First-principles data

We ran r2SCAN meta-GGA on intermetallic LaPt3Ga4 (space group P4/mmm) and found that its energy of formation is -0.89 eV/atom.